DFT results

tantalum metal in Im-3m, titanium atoms randomly occupying tantalum lattice sites, c = 12.0/100 per lattice site, no phonons, direction-averaged / PBEsol + Kubo-Greenwood (remark: spin-orbit coupling, which is left out, would probably raise it) / ρ_0: 7.5 μΩ·cm / residual resistivity per unit defect concentration: 0.62 μΩ cm per % of sites
scandium trialuminide in Pm-3m, tungsten atoms randomly occupying aluminum lattice sites, concentration 4% on the aluminum sublattice, 2.9 per 100 sites overall, frozen ions, orientationally averaged / LDA + Kubo-Greenwood on PBEsol geometries / ρ_0: 64.6 μΩ·cm / residual resistivity per unit defect concentration: 22 μΩ cm per % of sites
aluminum in Fm-3m, bromine atoms randomly occupying aluminum lattice sites, c = 5.8/100 per lattice site, no phonons, direction-averaged / PBEsol + Kubo-Greenwood (remark: the lattice partly rebuilt itself on relaxing; a cell changed shape, which a film might not allow) / ρ_0: 23.9 μΩ·cm / residual resistivity per unit defect concentration: 4.1 μΩ cm per % of sites
nickel monoaluminide in Pm-3m, tantalum atoms randomly occupying aluminum lattice sites, 11.8 per 100 lattice sites, i.e. 24% of the Al sublattice, ferromagnetic initialization, static lattice, directionally averaged, two-current model / PBEsol + Kubo-Greenwood (remark: spin mixing could raise it) / ρ_0: 108 μΩ·cm / residual resistivity per unit defect concentration: 9.2 μΩ cm per % of sites
ZrSi2 in Cmcm, randomly placed Si atoms on Zr sites, 5.9 per 100 lattice sites, or 18% of the Zr sites, atoms at rest, averaged over directions / r2SCAN + Kubo-Greenwood on PBEsol geometries (remark: many defects may have changed form on relaxing; not fully relaxed) / ρ_0: 142 μΩ·cm / residual resistivity per unit defect concentration: 24 μΩ cm per % of sites
copper in Fm-3m, sulfur atoms randomly occupying copper lattice sites, c = 12.0/100 per lattice site, no phonons, direction-averaged / PBEsol + Kubo-Greenwood / ρ_0: 116 μΩ·cm / residual resistivity per unit defect concentration: 9.7 μΩ cm per % of sites
iridium in Fm-3m, zinc atoms randomly occupying iridium lattice sites, c = 12.0/100 per lattice site, no phonons, direction-averaged / r2SCAN + Kubo-Greenwood on PBEsol geometries / ρ_0: 50.3 μΩ·cm / residual resistivity per unit defect concentration: 4.2 μΩ cm per % of sites